Calculated properties

1. CdTlAsTe3 in Pc: HSE calculated band-gap energy 1.0 eV
2. InAgP2Se6 in R3: HSE calculated band-gap energy 1.6 eV
3. Al2AcH in P3m1: r²SCAN calculated band-gap energy 0.2 eV
4. Na2O2 in P6_3/mmc: HSE calculated band-gap energy 3.9 eV